When FeGaB in P-6m2 is calculated with r²SCAN, the magnetic moment is 0.0 μB per atom.

We ran r2SCAN+rVV10 on ZnPdGa2Te5 in P1 and found that its magnetic moment is 0.0 μB per atom.

We ran r²SCAN on BaY2S4 in Cmcm and found that its magnetic moment is 0.0 μB per atom.

We ran r²SCAN on TiMoC2 in R-3m and found that its magnetic moment is 0.0 μB per atom.

When BiSbSe4 in C2/m is calculated with r2SCAN+rVV10, the magnetic moment is 0.0 μB per atom.

When Sb14B19N19Te14S7 in P3 is calculated with r2SCAN+rVV10, the magnetic moment is 0.0 μB per atom.

When LiMgZnCoMn2O8 in Pmn2_1 is calculated with r2SCAN+U, the magnetic moment is 0.0 μB per atom.

We ran r2SCAN+rVV10 on P2O5 in Fdd2 and found that its magnetic moment is 0.0 μB per atom.

We ran r2SCAN+rVV10 on Cu5Te2F in P-3m1 and found that its magnetic moment is 0.0 μB per atom.

We ran r2SCAN+rVV10 on NiFeAl2S5 in Pnma and found that its magnetic moment is 0.0 μB per atom.

We ran r²SCAN on Mn3FeBe2B4 in Amm2 (remark: the magnetic order is undecided) and found that its magnetic moment is 0.0 μB per atom.

We ran HSE on Sr2La2O5 in Cmce and found that its magnetic moment is 0.0 μB per atom.

We ran r²SCAN on Bi3HfIr4O14 in R-3m (remark: the magnetic order is undecided) and found that its magnetic moment is 0.0 μB per atom.

We ran r2SCAN+rVV10 on SnMoO5 in P2_1/c and found that its magnetic moment is 0.0 μB per atom.

We ran r2SCAN+U on MgCd2FeSn2O8 in C2/m (remark: the magnetic order is undecided) and found that its magnetic moment is 0.0 μB per atom.

We ran r²SCAN on ScV6O8 in I-42m and found that its magnetic moment is 0.0 μB per atom.